Computed values

## K2TeBr2Cl4 (I4/m)
G0W0 with spin-orbit coupling results
calculated energy band gap: 3.9 eV

## triclinic LaBi3Ni4O12 (P1, #1), (001) surface
r2SCAN+U+rVV10 results
remark: may be polar
surface energy γ: 1.2 J m⁻²

## tetragonal Ag2BeGeSe4 (I-4, #82), neutral Se vacancy (V_Se)
r2SCAN results
vacancy-induced change in total magnetic moment: 0.00 μB

## monoclinic Sc3Ga5O12 (Cm, #8)
r2SCAN results
r2SCAN electronic dielectric constant: 3.85

## tetragonal BaPtSi3 (I4mm, #107)
r2SCAN results
r2SCAN-calculated adsorption energy E_ads for CO: -1.12 eV

## rhombohedral LaGdO2 (R-3m, #166), (10-14) surface
the study of adsorption in HSE06+D4 (starting from r2SCAN's structures) results
adsorption energy E_ads of OH calculated using HSE06 with the D4 dispersion correction: -1.99 eV

## cubic ZrW2 (Fd-3m, #227)
RPBE results
remark: −0.06 eV and +0.81 eV on other faces
energy of carbon adsorption with the revised Perdew–Burke–Ernzerhof (RPBE) functional: 0.19 eV

## ZnGeO3 (Pnma)
HSE06 with spin-orbit coupling where it matters, over all directions results
electron effective mass: 0.27 m₀

## orthorhombic MgZn2S3 (Cmc21, #36), start: r²SCAN
G0W0@r2SCAN results
smallest vertical quasi-particle gap at the G₀W₀ level with an r²SCAN reference: 4.34 eV
ΔE_g (direct minus fundamental, G0W0 from r²SCAN): 0.00 eV

## tetragonal Al2CS (I-42d, #122)
r2SCAN+rVV10 results
atomic volume: 15 Å3/atom

## orthorhombic TiPt2Cu (Pmmn, #59)
r2SCAN results
B_0: 222 GPa

## orthorhombic SrAu2P4 (Fddd, #70), (001) surface
r2SCAN results
remark: may be polar
surface energy γ: 0.7 J m⁻²

## monoclinic Ca2CdTe3 (Cc, #9)
r2SCAN+rVV10 results
magnetic moment: 0.0 Bohr magnetons per atom

## Li6MgGa2 (R-3m)
r2SCAN+rVV10 results
elongation ratio of the Wulff shape: 1.02
equilibrium morphology flatness: 1
proportion of the equilibrium particle surface occupied by the dominant facet type: 34 %
weighted surface energy of the Wulff shape: 0.74 J m⁻²
energy of formation for a particle 5 nanometres in size: -0.100 eV/atom
equilibrium morphology sphericity: 0.97

## monoclinic Ba5Co5O14 (C2, #5)
r2SCAN+U results
B_0: 108 GPa

## Ag3Ge5P6 (I-43m), Pd on Ag's site
the study of a defect (r2SCAN+rVV10, against HSE06's band edges) results
ΔE_f of the defect at midgap under optimal growth conditions for its formation: 0.81 eV